First-principles data

coincidence interface of Ir(111) with β-Si3N4(0001), matched at 25:3 surface cells, rotated by 30°, Si3N4 strained by 3.2% and 3.2% by RPBE (remark: the same calculation in r2SCAN missed its lab check; an idealized interface) -> work of adhesion 1.69 J/m²
the hcp Ti(0001) / bcc Mo(110) junction, listed from the bottom up, matched at 14:15 surface cells, strained by up to 0.7%, close-packed rows parallel by r2SCAN (remark: this method missed its lab check; an idealized interface) -> work of adhesion (between the lower Ti and the upper Mo) 4.85 J/m²
coincidence interface of B20 CoSi(001) with O-terminated α-quartz SiO2(0001), matched at 8:7 surface cells, rotated by 0°, SiO2 strained by 2.9% and 1.8% by r2SCAN+rVV10 (remark: the same calculation in r2SCAN missed its lab check; an idealized interface; a lower structure may exist; the partner has distorted; the bare oxygen-rich face may have a lower form; the interface was relaxed in a higher electronic state; its electronic or magnetic state is unsure) -> work of adhesion 4.63 J/m², work of separation (each face keeping its interfacial atoms) 5.19 J/m²
the coincidence interface of B20 CoSi(001) with N-terminated TiN(111), matched at 6:15 surface cells, rotated by 0°, TiN strained by 1.5% and -2.4% by RPBE (remark: the same calculation in r2SCAN missed its lab check; an idealized interface; the interface was relaxed in a higher electronic state; its electronic or magnetic state is unsure) -> work of adhesion 1.13 J/m², work of separation (each face keeping its interfacial atoms) 1.13 J/m²
the fcc Ir(111) / 4 atomic planes of bcc Mo(110) / fcc Ir(111) junction, listed from the bottom up, matched at 15:14:15 surface cells, strained by up to 1.4%, each crystal's close-packed rows turned from the last one's by 11° then 11°, the two leads aligned by PBEsol (remark: the same calculation in r2SCAN missed its lab check; an idealized interface) -> work of adhesion (between the Mo and the upper Ir) 5.39 J/m²
rocksalt-TiC(001)/fcc-Cu(111) interface, listed from the bottom up, matched at 3:5 surface cells, strained by up to 1.3%, each crystal's close-packed rows turned from the last one's by 14° by RPBE (remark: the same calculation in r2SCAN missed its lab check; an idealized interface) -> work of adhesion (between the lower TiC and the upper Cu) 1.49 J/m²
Au(111)–Ir(111) junction of two fcc metals, listed from the bottom up, matched at 12:13 surface cells, strained by up to 1.5%, each crystal's close-packed rows turned from the last one's by 16° by r2SCAN (remark: this method missed its lab check; an idealized interface) -> work of adhesion (between the lower Au and the upper Ir) 2.41 J/m²
the L10 TiAl(101) / 7 atomic planes of Ta-terminated rock-salt TaN(111) / L10 TiAl(101) junction, listed from the bottom up, matched at 8:13:8 surface cells, strained by up to 1.2%, each crystal's close-packed rows turned from the last one's by 14° then 14°, the two leads aligned by RPBE (remark: the same calculation in r2SCAN missed its lab check; an idealized interface) -> work of adhesion (between the TaN and the upper TiAl) 3.72 J/m²
the hcp Ru(0001) / C49 ZrSi2(001) junction, listed from the bottom up, matched at 17:4 surface cells, strained by up to 1.9%, each crystal's close-packed rows turned from the last one's by 11° by RPBE (remark: the same calculation in r2SCAN missed its lab check; an idealized interface) -> work of adhesion (between the lower Ru and the upper ZrSi2) 3.01 J/m²
the coincidence interface of CoAl(110) with Si-terminated 3C-SiC(111), matched at 8:11 surface cells, rotated by 12.4°, SiC strained by 3.1% and -3.3% by r2SCAN (remark: this method missed its lab check; an idealized interface; the interface was relaxed in a higher electronic state; its electronic or magnetic state is unsure) -> work of adhesion 3.33 J/m²
fcc Ir(111)/N-terminated rocksalt TiN(111)/fcc Ir(111) heterostructure with a TiN thickness of 3 atomic planes, listed from the bottom up, matched at 16:13:16 surface cells, strained by up to 0.5%, each crystal's close-packed rows turned from the last one's by 14° then 14°, the two leads aligned by PBEsol (remark: the same calculation in r2SCAN missed its lab check; an idealized interface) -> work of adhesion (between the TiN and the upper Ir) 3.01 J/m²
the rock-salt TiN(001) / fcc Cu(111) junction, listed from the bottom up, matched at 3:5 surface cells, strained by up to 1.7%, each crystal's close-packed rows turned from the last one's by 14° by r2SCAN (remark: this method missed its lab check; an idealized interface) -> work of adhesion (between the lower TiN and the upper Cu) 1.32 J/m²
hcp Ru(0001) / L12 Al3Li(111) junction, listed from the bottom up, matched at 4:1 surface cells, strained by up to 2.3%, close-packed rows parallel by RPBE (remark: the same calculation in r2SCAN missed its lab check; an idealized interface) -> work of adhesion (between the lower Ru and the upper Al3Li) 3.70 J/m²
the L12 Al3Sc(111) / CsCl-type RhAl(110) junction, listed from the bottom up, matched at 5:12 surface cells, strained by up to 1.5%, each crystal's close-packed rows turned from the last one's by 19° by PBEsol (remark: the same calculation in r2SCAN missed its lab check; an idealized interface) -> work of adhesion (between the lower Al3Sc and the upper RhAl) 2.68 J/m²
coincidence interface of Mo(110) with Si-terminated 3C-SiC(111), matched at 6:5 surface cells, rotated by 19.5°, SiC strained by 2.3% and 0.2% by r2SCAN (remark: this method missed its lab check; an idealized interface; its electronic or magnetic state is unsure) -> work of adhesion 3.71 J/m², work of separation (each face keeping its interfacial atoms) 4.15 J/m²
coincidence interface of Ru(0001) with bcc Ta(110), matched at 6:5 surface cells, rotated by 19.5°, Ta strained by 0.2% and -1.8% by PBEsol (remark: the same calculation in r2SCAN missed its lab check; an idealized interface) -> work of adhesion 5.36 J/m²
the bcc Mo(110) / 3 atomic planes of Ta-terminated rock-salt TaN(111) / bcc W(110) junction, listed from the bottom up, matched at 6:5:6 surface cells, strained by up to 1.1%, each crystal's close-packed rows turned from the last one's by 19° then 19° by RPBE (remark: the same calculation in r2SCAN missed its lab check; an idealized interface) -> work of adhesion (between the lower Mo and the TaN) 4.53 J/m², work of adhesion (between the TaN and the upper W) 4.84 J/m²
Ta-terminated rock-salt TaN(111) / MnP-type NiSi(010) junction, listed from the bottom up, matched at 10:3 surface cells, strained by up to 1.7%, each crystal's close-packed rows turned from the last one's by 7° by RPBE (remark: the same calculation in r2SCAN missed its lab check; an idealized interface; a lower structure may exist) -> work of adhesion (between the lower TaN and the upper NiSi) 3.61 J/m²
the bcc Mo(110) / MnP-type NiSi(010) junction, listed from the bottom up, matched at 12:3 surface cells, strained by up to 1%, each crystal's close-packed rows turned from the last one's by 22° by PBEsol (remark: the same calculation in r2SCAN missed its lab check; an idealized interface) -> work of adhesion (between the lower Mo and the upper NiSi) 4.19 J/m²
bcc Mo(110) / 3 atomic planes of Ta-terminated rock-salt TaN(111) / CsCl-type NiAl(110) junction, listed from the bottom up, matched at 6:5:4 surface cells, strained by up to 3.6%, each crystal's close-packed rows turned from the last one's by 19° then 25° by RPBE (remark: the same calculation in r2SCAN missed its lab check; an idealized interface) -> work of adhesion (between the lower Mo and the TaN) 4.39 J/m², work of adhesion (between the TaN and the upper NiAl) 3.39 J/m²
contact between the (110) face of body-centered cubic molybdenum and the (001) face of ZrSi$_{2}$ in the C49 structure, listed from the bottom up, matched at 12:3 surface cells, strained by up to 1.9%, each crystal's close-packed rows turned from the last one's by 17° by RPBE (remark: the same calculation in r2SCAN missed its lab check; an idealized interface) -> work of adhesion (between the lower Mo and the upper ZrSi2) 3.02 J/m²
bcc Mo(110) / Pd3Si-terminated Fe2P-type Pd2Si(0001) junction, listed from the bottom up, matched at 21:4 surface cells, strained by up to 1.6%, each crystal's close-packed rows turned from the last one's by 14° by r2SCAN (remark: this method missed its lab check; an idealized interface) -> work of adhesion (between the lower Mo and the upper Pd2Si) 3.49 J/m²
fcc Ir(111) / δ-Ni2Si(010) junction, listed from the bottom up, matched at 11:2 surface cells, strained by up to 2%, each crystal's close-packed rows turned from the last one's by 1° by RPBE (remark: the same calculation in r2SCAN missed its lab check; an idealized interface) -> work of adhesion (between the lower Ir and the upper Ni2Si) 3.47 J/m²
the Ti-terminated rock-salt TiN(111) / fcc Al(111) junction, listed from the bottom up, strained by up to 3%, close-packed rows parallel by r2SCAN (remark: this method missed its lab check; an idealized interface) -> work of adhesion (between the lower TiN and the upper Al) 4.17 J/m²